[r2SCAN+U] CrAlF6 (Fm-3m, No. 225): volume = 12.7 Å³/atom
[r2SCAN+U] Ba4Pu3O10 (C2/m): volume = 17.9 Å³/atom